Computed values

BaCuBSe3 (C2/m) was studied in HSE06, where its calculated band gap equals 1.60 eV.

Sc2PtAu (Fm-3m) was studied in r2SCAN, where its calculated band gap equals 0.00 eV.

Within HSE06, KAlP4O12 (C2/m) is found to have a calculated band gap of 7.26 eV.

La3Ag2Zn3 (Cmcm) was studied in r2SCAN, where its calculated band gap equals 0.00 eV.

Within HSE06, AgTeO4 (P2/m) is found to have a calculated band gap of 1.88 eV.

Within r2SCAN+rVV10, NbW2MoS8 (Pmm2) is found to have a calculated band gap of 0.00 eV.

NaSeS2 (C2/c) was studied in HSE06, where its calculated band gap equals 0.00 eV.

Within HSE06, Sr2PdGe (R3m) is found to have a calculated band gap of 0.00 eV.

Within r2SCAN, NbWNi14 (P4/mmm) is found to have a calculated band gap of 0.00 eV.

Fr2GaCl5 (I4mm) was studied in HSE06, where its calculated band gap equals 4.90 eV.

Within HSE06, Ag3BeF5 (I4/mcm) is found to have a calculated band gap of 2.72 eV.

K3Y(AsO4)2 (P-3m1) was studied in HSE06, where its calculated band gap equals 5.87 eV.

Zr3Pd4Bi4 (Pm) was studied in HSE06, where its calculated band gap equals 0.00 eV.

Within r2SCAN, LaY5N6 (C2/m) is found to have a calculated band gap of 0.59 eV.

LiNd2HO3 (Immm) was studied in HSE06 (remark: 4f levels left out), where its calculated band gap equals 3.07 eV.

FeSbTe (P21/c) was studied in r2SCAN, where its calculated band gap equals 0.70 eV.

Within HSE06, KAlB14 (Imma) is found to have a calculated band gap of 2.77 eV.

NaMg2IO6 (Pnnm) was studied in HSE06, where its calculated band gap equals 4.47 eV.

Within HSE06, K2LiUBr6 (Fm-3m) is found to have a calculated band gap of 2.60 eV.

LiNbO3-type FeScO3 (R3c) was studied in GW (G0W0 from r2SCAN), where its calculated band gap equals 3.22 eV.

Within r2SCAN, CaNiSn (P4/nmm) is found to have a calculated band gap of 0.00 eV.

Within r2SCAN+rVV10, RbCd4P3 (R-3m) is found to have a calculated band gap of 0.27 eV.

Within GW (G0W0 from r2SCAN), Be2GeSiAs4 (I-4) is found to have a calculated band gap of 1.55 eV.

Within r2SCAN, CaAu6Si2 (P4/mmm) is found to have a calculated band gap of 0.00 eV.

Within HSE06, Li3LaP2 (P-3m1) is found to have a calculated band gap of 1.02 eV.

CaMn(SO4)2 (P-3m1) was studied in r2SCAN+U, where its calculated band gap equals 5.05 eV.

Li2Sc2NiPdPb2 (P-4m2) was studied in HSE06, where its calculated band gap equals 0.33 eV.

Within HSE06, CsNa2BiCl6 (R3) is found to have a calculated band gap of 5.02 eV.

Within r2SCAN, La2HfPt4Ge3 (P-4m2) is found to have a calculated band gap of 0.00 eV.

Within HSE06, RhCuAuIn (Pmmm) is found to have a calculated band gap of 0.00 eV.

Within HSE06, Rb2CaPaSe4 (P2/m) is found to have a calculated band gap of 2.21 eV.

Pd2Pt6Zn (P42/mnm) was studied in r2SCAN, where its calculated band gap equals 0.00 eV.